KAuSe (space group Pnma) was studied in GW (G0W0 from HSE06), where its theoretical electronic band gap equals 3.45 eV.

Within rVV10, Mo4Se3 (space group R-3m) is found to have a DOS near E_F (about ±0.2 eV) of 0.592 states/eV per atom.

BaSrMnWO6 (space group F-43m) was studied in WC, where its magnetic moment per atom equals 0.50 μB/atom.

HfRhPdCu (space group Pmmm) was studied in DFT-LDA, where its average volume per atom equals 14.2 A^3/atom.

Within r2SCAN meta-GGA, FePdP (space group P4/nmm) is found to have a DOS near E_F (about ±0.2 eV) of 0.565 states/eV per atom, a spin polarization near E_F of -73.83 % and a largest on-site spin moment of 1.074 μ_B.

YInGaAlN4 (space group Pm) was studied in r2SCAN+D3(BJ) (remark: without LO-TO splitting), where its top zone-centre optical mode equals 733 1/cm.

Within SCAN+rVV10, ScRhS (space group F-43m) is found to have an average volume per atom of 16.9 A^3/atom.

CsCdP (space group P63/mmc) was studied in HSE06 hybrid DFT (remark: without LO-TO splitting), where its top zone-centre optical mode equals 266 1/cm.

Within PET-OMat-S (machine-learned potential), Cd2HgBeS4 (space group R3m) is found to have a bulk elastic modulus of 56 GPa.

Ba2IrZnN (space group P4/mmm) was studied in HSE06 hybrid DFT, where its formation energy from the elements equals -0.40 eV atom⁻¹.

Mg5HgS2Te4 (space group P3m1) was studied in HSE06 hybrid DFT, where its formation energy from the elements equals -1.03 eV atom⁻¹.

Ti4NiAg (space group P4/mmm) was studied in DFT (PBEsol), where its bulk elastic modulus equals 138 GPa.